Computed values

Ge–Ge scission by H3PO4 in aqueous media (germanium modeled as the GeH2(GeH3)–GeH3 cluster), extra explicit H2O: 3, etchant: 1 mol/L, pathway: direct, no adduct
functional: PBE0-D3(BJ)/SMD//B3LYP-D4
remark: this method missed its lab check
G_rel of the reactant complex (RC) at 25 °C, with the infinitely separated reactants set to zero: 28.0 kJ mol⁻¹
G_TS1 − ΣG(isolated reactants) at 25 °C (forming Ge–O and breaking Ge–Ge with H transfer): 168.2 kJ mol⁻¹
free energy at 25 °C of the bond-cleaved intermediate with a new group on the centre, relative to the isolated reactants: 154.8 kJ mol⁻¹
ΔG of the product complex vs. separated reactants (25 °C): 40.7 kJ mol⁻¹

aqueous cleavage of the P-O bond of PO(OH)2-OPO(OH)2 (a cluster model of phosphosilicate glass) by F⁻, 3 additional explicit water molecules, 1 M etchant, associative mechanism
functional: LC-ωPBE-D3(BJ)/SMD//B3LYP-D4
remark: this method missed its lab check
G_rel of the reactant complex (RC) at 25 °C, with the infinitely separated reactants set to zero: -47.3 kJ mol⁻¹
relative Gibbs energy of TS1 (P-F bond forming and H transfer, 25 °C, separated reactants taken as zero): 36.4 kJ mol⁻¹
free energy of the adduct intermediate relative to the isolated reactants at 25 °C: 6.5 kJ mol⁻¹
free energy of the second transition state (P–O bond breaking and 2 hydrogen transfers) with respect to the isolated reactants at 25 °C: 15.2 kJ mol⁻¹
ΔG of the product complex vs. separated reactants (25 °C): -76.4 kJ mol⁻¹

the aqueous cleavage of the Si-H bond of Si(SiH3)F2-H (a cluster model of silicon) by HF, 3 further explicit waters, etchant at 1 mol/L, associative path
functional: r2SCAN-D4/SMD//B3LYP-D4
remark: this method missed its lab check
G_rel of the reactant complex (RC) at 25 °C, with the infinitely separated reactants set to zero: 21.7 kJ mol⁻¹
relative Gibbs energy of TS1 (Si-F bond forming and H transfer, 25 °C, separated reactants taken as zero): 21.4 kJ mol⁻¹
free energy of the adduct intermediate relative to the isolated reactants at 25 °C: 10.7 kJ mol⁻¹
ΔG‡ of TS2 (Si–H scission with H transfer, 25 °C) measured from the separated reactants: 30.1 kJ mol⁻¹
ΔG of the product complex vs. separated reactants (25 °C): -82.5 kJ mol⁻¹

the aqueous oxidation of the Si-H bond of Si(SiH3)3-H (a cluster model of silicon) by H2O2 with F⁻, 3 further explicit waters, etchant at 1 mol/L, its parts already together, multistep oxidation
functional: LC-ωPBE-D3(BJ)/SMD//B3LYP-D4
remark: this method missed its lab check
G_rel of the reactant complex (RC) at 25 °C, with the infinitely separated reactants set to zero: 29.1 kJ mol⁻¹
first transition-state free energy referenced to the reactants at infinite separation (silicon–fluorine bond formation, 25 °C): 78.3 kJ mol⁻¹
free energy of the adduct intermediate relative to the isolated reactants at 25 °C: 60.0 kJ mol⁻¹
Gibbs free energy of TS2 (H–O formation, Si–H and O–O cleavage, H transfer) relative to the separated reactants at 25 °C: 151.9 kJ mol⁻¹
ΔG of the product complex vs. separated reactants (25 °C): -381.1 kJ mol⁻¹

breaking of the Hf-O bond by aqueous F⁻ in hafnium silicate modeled as the cluster HfF3-OSi(OH)3, 3 additional explicit H₂O, etchant at 1 mol L⁻¹, path starting with binding of the new group at the metal center
functional: ωB97M-V/SMD//B3LYP-D4
remark: this method missed its lab check; includes the metal's uptake of water; the metal may hold too few waters; forms with a further bridge, which can be much lower, were left out
G_rel of the reactant complex (RC) at 25 °C, with the infinitely separated reactants set to zero: -98.1 kJ mol⁻¹
first transition-state free energy referenced to the reactants at infinite separation (hafnium–fluorine bond formation, 25 °C): -62.1 kJ mol⁻¹
free energy of intermediate 1 (bond not yet cleaved, new ligand other than water bound to the metal) at 25 °C with respect to the separated reactants: -123.7 kJ mol⁻¹
TS2 free energy vs. free reactants (2 H transfers, 25 °C): -86.6 kJ mol⁻¹
ΔG of the second intermediate vs. separated reactants (bond intact, new ligand other than H2O on the metal, 25 °C): -95.0 kJ mol⁻¹
ΔG of the product complex vs. separated reactants (25 °C): -102.8 kJ mol⁻¹

Si–N bond-breaking step in wet etching of silicon nitride by aqueous HF (SiF-NH at one corner of a Si4(NH)6 cage cluster, H at the others), 3 additional explicit water molecules, 1 M etchant, associative mechanism
functional: r2SCAN-D4/SMD//B3LYP-D4
remark: this method missed its lab check
G_rel of the reactant complex (RC) at 25 °C, with the infinitely separated reactants set to zero: 11.7 kJ mol⁻¹
first transition-state free energy referenced to the reactants at infinite separation (silicon–fluorine bond formation, 25 °C): 30.5 kJ mol⁻¹
free-energy difference at 25 °C (first intermediate, an adduct, minus separated reactants): -51.3 kJ mol⁻¹
G(INT2, adduct) − G(separated reactants) at 25 °C: -47.2 kJ mol⁻¹
ΔG of the product complex vs. separated reactants (25 °C): -126.3 kJ mol⁻¹

aqueous-phase H2O2 oxidation of the Ge-H bond in the GeH2(GeH3)-H cluster model of Ge, concerted oxidation with 3 additional explicit waters, etchant concentration 1 mol L⁻¹
functional: ωB97M-V/C-PCM//B3LYP-D4
remark: this method missed its lab check
G_rel of the reactant complex (RC) at 25 °C, with the infinitely separated reactants set to zero: 38.1 kJ mol⁻¹
ΔG of the product complex vs. separated reactants (25 °C): -330.2 kJ mol⁻¹

Ge–O bond cleavage in Ge(OH)3-OH by F⁻ in aqueous solution, 3 additional explicit water molecules, 1 M etchant, associative mechanism
functional: r2SCAN-D4/SMD//B3LYP-D4
remark: this method missed its lab check
G_rel of the reactant complex (RC) at 25 °C, with the infinitely separated reactants set to zero: 5.9 kJ mol⁻¹
first transition-state free energy referenced to the reactants at infinite separation (germanium–fluorine bond formation, 25 °C): 17.0 kJ mol⁻¹
free-energy difference at 25 °C (first intermediate, an adduct, minus separated reactants): 3.6 kJ mol⁻¹
G(INT2, adduct) − G(separated reactants) at 25 °C: 50.2 kJ mol⁻¹
Gibbs free energy change from the isolated reactants to the third transition state (coupled Ge-O cleavage and H transfer) at 25 °C: 52.1 kJ mol⁻¹
ΔG of the product complex vs. separated reactants (25 °C): 3.3 kJ mol⁻¹

aqueous oxidation of the Si-Si bond of Si(OSiH3)(SiH3)(OH)-SiH3 (a cluster model of silicon with oxygen) by HO2⁻, explicit solvation by 3 extra waters, 1 molar etchant, oxidation in more than one elementary step
functional: LC-ωPBE-D3(BJ)/SMD//B3LYP-D4
remark: this method missed its lab check
G_rel of the reactant complex (RC) at 25 °C, with the infinitely separated reactants set to zero: -15.8 kJ mol⁻¹
first transition-state free energy referenced to the reactants at infinite separation (silicon–oxygen bond formation, 25 °C): 18.9 kJ mol⁻¹
free energy of the adduct intermediate relative to the isolated reactants at 25 °C: 1.6 kJ mol⁻¹
G_rel of TS2 (Si–O formation + Si–Si scission + O–O scission + H transfer, 25 °C, zero at isolated reactants): 36.8 kJ mol⁻¹
ΔG of the product complex vs. separated reactants (25 °C): -554.0 kJ mol⁻¹

SiH2(OH)-SnH3 + H2O2 reaction in water (Si–Sn bond oxidation, cluster model of SiGeSn), explicit solvation by 3 extra waters, 1 molar etchant, oxidation in more than one elementary step
functional: LC-ωPBE-D3(BJ)/SMD//B3LYP-D4
remark: this method missed its lab check
G_rel of the reactant complex (RC) at 25 °C, with the infinitely separated reactants set to zero: 23.1 kJ mol⁻¹
free energy of TS1 with respect to the isolated reactants at 25 °C (Si–O bond forming, Si–Sn bond breaking, hydrogen transfer): 67.6 kJ mol⁻¹
free energy at 25 °C of the bond-cleaved intermediate with a new group on the centre, relative to the isolated reactants: 73.0 kJ mol⁻¹
Gibbs energy of the second transition state relative to the separated reactants (Sn-O forms, O-O breaks and H transfer, 25 °C): 110.3 kJ/mol
ΔG of the product complex vs. separated reactants (25 °C): -437.5 kJ mol⁻¹

hydrolysis of the In–N bond in the InN cluster model In(OH)F(H2O)-NHIn(OH)2(H2O) by H2O in aqueous solution, hydrolytic cleavage in neat water with 3 additional explicit waters
functional: r2SCAN-D4/SMD//B3LYP-D4
remark: this method missed its lab check; includes the metal's uptake of water; the metal may hold too few waters; forms with a further bridge, which can be much lower, were left out
G_rel of the reactant complex (RC) at 25 °C, with the infinitely separated reactants set to zero: -46.6 kJ mol⁻¹
relative Gibbs free energy of the In–N cleavage TS at 25 °C (separated reactants = 0): 20.7 kJ mol⁻¹
ΔG of the product complex vs. separated reactants (25 °C): -67.8 kJ mol⁻¹

HF-induced Si–Si bond scission in the silicon model cluster Si(SiH3)(OH)F–SiH3 in the aqueous phase, 3 additional explicit water molecules, 1 M etchant, associative mechanism
functional: PBE0-D3(BJ)/SMD//B3LYP-D4
remark: this method missed its lab check
G_rel of the reactant complex (RC) at 25 °C, with the infinitely separated reactants set to zero: 14.1 kJ mol⁻¹
relative Gibbs free energy of TS1 (Si-F bond forming and 2 H transfers, 25 °C, separated reactants set to zero): 33.6 kJ mol⁻¹
free-energy difference at 25 °C (first intermediate, an adduct, minus separated reactants): 26.4 kJ mol⁻¹
Gibbs free energy of TS2 (Si–Si bond cleavage) relative to the separated reactants at 25 °C: 76.3 kJ mol⁻¹
ΔG of the second intermediate vs. separated reactants (bond broken, new group bound to the center, 25 °C): 60.8 kJ mol⁻¹
ΔG of the product complex vs. separated reactants (25 °C): -88.5 kJ mol⁻¹

aqueous cleavage of the Si-O bond of SiF2-O in the ring SiF2O(SiH2O) (a cluster model of strained SiO2) by acid hydrolysis with H3O⁺, 3 additional explicit water molecules, 1 M etchant, associative mechanism
functional: ωB97M-V/C-PCM//B3LYP-D4
remark: this method missed its lab check; probably too high, as the hydronium must stay beside the bond
G_rel of the reactant complex (RC) at 25 °C, with the infinitely separated reactants set to zero: 35.2 kJ mol⁻¹
free energy of the adduct intermediate relative to the isolated reactants at 25 °C: 13.3 kJ mol⁻¹
ΔG of the product complex vs. separated reactants (25 °C): -70.9 kJ mol⁻¹

aqueous-phase scission of the silicon–oxygen bond in Si(OH)3-OSiH3 (a molecular model for SiO2) by the F⁻ ion, 3 additional explicit water molecules, 1 M etchant, associative mechanism
functional: ωB97M-V/C-PCM//B3LYP-D4
remark: this method missed its lab check
G_rel of the reactant complex (RC) at 25 °C, with the infinitely separated reactants set to zero: 1.5 kJ mol⁻¹
first transition-state free energy referenced to the reactants at infinite separation (silicon–fluorine bond formation, 25 °C): 31.1 kJ mol⁻¹
free energy of the adduct intermediate relative to the isolated reactants at 25 °C: 18.5 kJ mol⁻¹
ΔG of TS2 vs. separated reactants (Si–O cleavage, 25 °C): 52.3 kJ mol⁻¹
ΔG of the product complex vs. separated reactants (25 °C): 17.1 kJ mol⁻¹

the aqueous cleavage of the Ge-S bond of GeH2(OH)-SGeH3 (a cluster model of GeS2) by HF, 3 further explicit waters, etchant at 1 mol/L, associative path
functional: ωB97M-V/SMD//B3LYP-D4
remark: this method missed its lab check
G_rel of the reactant complex (RC) at 25 °C, with the infinitely separated reactants set to zero: 24.4 kJ mol⁻¹
relative Gibbs free energy of TS1 (Ge-F bond forming and 2 H transfers, 25 °C, separated reactants set to zero): 57.9 kJ mol⁻¹
free energy of the adduct intermediate relative to the isolated reactants at 25 °C: 55.9 kJ mol⁻¹
Gibbs energy of the Ge–S cleavage/H-transfer transition state TS2 at 25 °C relative to the reactants at infinite separation: 72.0 kJ mol⁻¹
ΔG of the product complex vs. separated reactants (25 °C): 32.9 kJ mol⁻¹

hydrolytic Si–O bond scission by water alone in aqueous Si(OH)3-OGa(OH)2(H2O) (a molecular model of gallium silicate), in neat water with 3 additional explicit waters, associative route
functional: r2SCAN-D4/SMD//B3LYP-D4
remark: this method missed its lab check; includes the metal's uptake of water; the metal may hold too few waters; forms with a further bridge, which can be much lower, were left out
G_rel of the reactant complex (RC) at 25 °C, with the infinitely separated reactants set to zero: -25.8 kJ mol⁻¹
first transition-state free energy referenced to the reactants at infinite separation (silicon–oxygen bond formation, 25 °C): 40.7 kJ mol⁻¹
free-energy difference at 25 °C (first intermediate, an adduct, minus separated reactants): 38.8 kJ mol⁻¹
free energy of the hydrogen-transfer transition state TS2 with respect to the isolated reactants at 25 °C: 48.5 kJ mol⁻¹
G(INT2, adduct) − G(separated reactants) at 25 °C: 30.4 kJ mol⁻¹
Gibbs energy ΔG of the Si–O bond-breaking transition state TS3 at 25 °C referenced to infinitely separated reactants: 39.9 kJ mol⁻¹